At the HSE06 level, Sn3Si2Ge2C3 in Cm (remark: doubtful) shows a mixing energy relative to Sn3Si4C3 and Sn3Ge4C3 in the Cm structure of 17.76 meV/atom.